Calculated properties

formula	space group	functional	distance to the next valence band [eV]
potassium titanium sulfide (K4Ti3S14)	C2/c, monoclinic	DFT (r2SCAN)	0.13
Cs3GeCl7	P4/mbm, tetragonal	r2SCAN+rVV10	0.00
rubidium zinc tin telluride (Rb2ZnSnTe4)	I-42m, tetragonal	r2SCAN+rVV10	0.00
Y3Ga5SiO14	P3, trigonal	DFT (r2SCAN)	0.00
sodium terbium tin chloride (NaTbSnCl6)	P-31c, trigonal	r2SCAN+rVV10	0.52
cesium lanthanum cerium selenide (Cs2La2CeSe6)	C2/m, monoclinic	r2SCAN+rVV10	0.00
cesium lithium zinc fluoride (Cs2Li2ZnF6)	R-3m, rhombohedral	DFT (r2SCAN)	0.00
cesium rubidium indium oxide (Cs2RbInO3)	C2/m, monoclinic	r2SCAN+rVV10	0.01
Cd2Ge2AsP3	C2, monoclinic	DFT (r2SCAN)	0.15
K5NpO4(O2)2	I-4, tetragonal	DFT (r2SCAN)	0.00
magnesium platinum oxide (Mg2Pt3O8)	R-3m, rhombohedral	DFT (r2SCAN)	0.18
indium vanadium oxide (InV3O9)	C2/c, monoclinic	DFT (r2SCAN)	0.00
C10H11AuIN3	P-1, triclinic	r2SCAN+rVV10	0.62
RbSrI2Cl	P4/mmm, tetragonal	r2SCAN+rVV10	0.22
rubidium barium magnesium chloride (Rb3BaMg2Cl9)	P-3m1, trigonal	r2SCAN+rVV10	0.00
FrNb(PO4)2	C2/m	DFT (r2SCAN)	0.08